tetragonal Au2 Cr1 Pd1 (#123) / r2SCAN meta-GGA (remark: without LO-TO splitting) / maximum zone-center phonon frequency (no LO-TO splitting) 200 1/cm
monoclinic ordered In0.25Al0.75As0.25Sb0.75 (#8) / PBE0-1/3 / computed min. direct gap 2.050 eV
monoclinic Ge3 Mg2 O8 (#12) / DFT (PBEsol) / ⟨ε∞⟩ 3.557 / zero-frequency electronic refractive index (directional average) 1.886
monoclinic ordered PtSn0.5Si0.5S (#4) / DFT (PBEsol) (remark: doubtful) / static dielectric constant 23.0